Computed values

We ran PBEsol on HSE06 geometries on Fe incorporated on the Ge sublattice in rutile GeO2 in No. 136 (charge 0, spin 1, about D2h symmetry, nucleus: Fe with 6 O at 1.87 to 1.88 Å, part of the defect and with the most spin) (remark: transition-metal guests' couplings missed their lab check; the orbital term is left out, and may be large) and found that its isotropic ⁵⁷Fe hyperfine coupling constant A_iso is -15.0 MHz and its ⁵⁷Fe dipolar hyperfine parameter A_dip (A∥ = A_iso + 2A_dip) is 10.1 MHz. We ran r²SCAN on HSE06 geometries on Fe on Ga's site next to In on Ga's site in β-Ga2O3 in C2/m (charge +1, spin 2, on the Ga site with 6 O at a mean 2.00 Å and the Ga site with 6 O at a mean 2.00 Å, about C1 symmetry, nucleus: Fe with 6 O at 1.82 to 2.10 Å, part of the defect and with the most spin) (remark: transition-metal guests' couplings missed their lab check; the ground state is unsure; the orbital term is left out, and may be large) and found that its isotropic ⁵⁷Fe hyperfine coupling constant A_iso is -14.1 MHz and its ⁵⁷Fe dipolar hyperfine parameter A_dip (A∥ = A_iso + 2A_dip) is 3.29 MHz.